magnesium metastannate (MgSnO3) in R3m, rhombohedral, -1% biaxial strain parallel to (0001) by rev-vdW-DF2 => total energy per atom referenced to zero strain 3.323 meV/atom, mean in-plane stress (negative in compression) -3.729 GPa